LAK on r2SCAN geometries predicts that ZnO (P63mc) with Mn on 1.39% of the Zn sites (5.9×10²⁰ cm⁻³) (periodic array of neutral dopants, at the undoped r2SCAN lattice, no spin-orbit coupling) (remark: not checked against measurements) has a theoretical mean energy of the second-lowest spin-majority Mn d level within the gap, measured from the valence-band maximum of 0.83 eV, a theoretical bottom of the second-lowest majority-spin Mn d level in the gap (above the valence band edge) of 0.81 eV, a theoretical top of the second-lowest majority-spin Mn d level in the gap (above the valence band edge) of 0.85 eV, a percentage occupation of the second-lowest majority-spin Mn d-derived level in the band gap of 100 % and a share on Mn of the second-lowest majority-spin Mn d level in the gap of 67 %.